Task: estimate the DFT-r2SCAN result for an In atom (with a share of the trapped electrons; neighbours O at 2.09, 2.13 and 2.23 Å; nearest metal In at 2.83 Å; 3.17 Å from the defect) at interstitial H (charge -1; as a hydroxyl; nearest metals In at 2.8 Å, In at 2.9 Å, Ga at 2.9 Å, In at 3.0 Å and In at 3.1 Å) in a-InGaO (In:Ga = 2:1) (remark: such values missed their lab check, which had only other elements; a learned potential made the glass; metals trap two of the electrons, and in HSE06 such forms are almost never as stable as charge +1; includes a lasting rearrangement of the glass).
Answer: C_Q (e²qQ/h) of ¹¹⁵In -373 MHz and asymmetry parameter η of the electric field gradient tensor 0.42